{"compound": "Ca1 P1 Zn1", "space_group": "C2/m, monoclinic", "method": "HSE06", "E_f [eV atom⁻¹]": -0.84}
{"compound": "La2 Li1 Nb1 O6", "space_group": "P21/c, monoclinic", "system": "(001) biaxial strain, ε = +1%", "method": "r²SCAN", "longest Nb bond length in the first coordination shell [angstrom]": 2.002, "εzz (z normal to the (001) plane) [%]": -0.901}
{"compound": "Ba1 Cu2 Mg1 P2", "space_group": "P-3m1, trigonal", "method": "PET-OMat-S (machine-learned potential)", "wavenumber of the lowest-lying optical phonon at the Brillouin zone centre (negative if imaginary) [1/cm]": 81.15}
{"compound": "Mo1 Pd3", "space_group": "P63/mmc, hexagonal", "method": "PET-OMAD-S (machine-learned potential)", "elastic constant C44 [GPa]": 67.78, "frequency of the highest optical mode at Γ in the computed cell [1/cm]": 232.4, "Poisson's ratio (Hill)": 0.330, "polycrystalline longitudinal sound velocity [km/s]": 5.348, "polycrystalline transverse sound velocity [km/s]": 2.693, "ΘD (elastic) [K]": 368.1}
{"compound": "Ti3InN", "space_group": "Pm-3m", "method": "AM05", "cell volume per atom [Å³/atom]": 14.3}
{"compound": "beta-germanium nitride", "space_group": "P63/m, hexagonal", "method": "PBEsol", "cell volume per atom [Å³/atom]": 12.4}
{"compound": "ordered CuGa2AsSe0.5S1.5", "space_group": "C2, monoclinic", "method": "evGW0@r2SCAN", "calculated VBM–CBM gap [eV]": 0.75}
{"compound": "Sc2NS", "space_group": "R-3m", "method": "LDA", "N(E) within ~0.2 eV of EF [states/eV per atom]": 0.329, "⟨vF⟩ [10⁵ m/s]": 5.384}
{"compound": "Hf2 S5 Se1 Ti1", "space_group": "P1, triclinic", "method": "PET-MAD-S 1.6 (machine-learned potential)", "remark": "doubtful: it includes the strain energy of another functional's geometry", "E_f [eV atom⁻¹]": -1.68}
{"compound": "ordered Ga0.5Al0.5P0.25Sb0.75", "space_group": "Fmm2, orthorhombic", "method": "PET-OMat-S (machine-learned potential)", "E_f [eV atom⁻¹]": -0.21}
{"compound": "Ti3 W2 Zn1", "space_group": "Cmmm, orthorhombic", "method": "PBEsol", "cell volume per atom [Å³/atom]": 15.3}
{"compound": "Cu1 P1 Si1 Ti1", "space_group": "P4/nmm, tetragonal", "method": "r2SCAN+rVV10", "cell volume per atom [Å³/atom]": 13.5}
{"compound": "Cu3PtNi2", "space_group": "P3m1", "method": "v2-sregTM", "calculated VBM–CBM gap [eV]": 0.00}
{"compound": "In3 N1 Sb2", "space_group": "I-4m2, tetragonal", "method": "LDA", "remark": "without LO-TO splitting", "highest phonon wavenumber at q = 0 (without LO–TO splitting) [1/cm]": 339}
{"compound": "Sn2Ge3C", "space_group": "P3m1", "system": "+2.4% biaxial strain in the (10-10) plane", "method": "r²SCAN", "cell volume per atom [Å³/atom]": 23.2}
{"compound": "Li3Lu3ZnAg2", "space_group": "P-6", "method": "SevenNet-l3i5 (machine-learned potential)", "E_f [eV atom⁻¹]": -0.24}
{"compound": "BaSrNCl", "space_group": "R3m", "method": "PBEsol+D3(BJ)", "E_f [eV atom⁻¹]": -1.59}
{"compound": "In2GaP2As", "space_group": "I-4m2", "system": "-1.5% biaxial strain in the (001) plane", "method": "r2SCAN50", "calculated minimum direct band gap [eV]": 3.490}
{"compound": "delta-AuSn", "space_group": "P63/mmc, hexagonal", "system": "+0.5% uniaxial deformation along [0001]", "method": "GAM", "N(E) within ~0.2 eV of EF [states/eV per atom]": 0.384, "⟨vF⟩ [10⁵ m/s]": 10.71, "E(ε) − E(0) [meV atom⁻¹]": 0.094, "axial stress under uniaxial loading (tensile positive) [GPa]": 0.327}
{"compound": "F2 Sr2 Te1", "space_group": "I4/mmm, tetragonal", "method": "r²SCAN", "hole conductivity effective mass (directional harmonic mean) [m_e]": 0.640}
{"compound": "Ag1 As2 Ga3 Se2", "space_group": "P-4m2, tetragonal", "system": "(110) biaxial strain, ε = +1.2%", "method": "HSE06", "remark": "without LO-TO splitting", "highest phonon wavenumber at q = 0 (without LO–TO splitting) [1/cm]": 279}
{"compound": "Br4 Cs2 I2 Mg1 Sr1", "space_group": "I4/mmm, tetragonal", "method": "HSE06", "calculated minimum direct band gap [eV]": 4.758, "hole conductivity effective mass (directional harmonic mean) [m_e]": 1.167}
{"compound": "As2 La1 Pt2", "space_group": "I4/mmm, tetragonal", "method": "r²SCAN", "E_f [eV atom⁻¹]": -0.98}
{"compound": "Ge1 Si1 Sn1", "space_group": "P3m1, trigonal", "method": "PET-OMat-S (machine-learned potential)", "wavenumber of the lowest-lying optical phonon at the Brillouin zone centre (negative if imaginary) [1/cm]": 33.05}